First-principles data

## vanadium digermanide (space group I4/mmm, tetragonal), shear strain of +5.4% between the [001] and [110] directions
TASK results
density of states within about 0.2 eV of the Fermi energy: 0.394 states/eV per atom
Fermi-surface average of v_F: 5.319 10⁵ m/s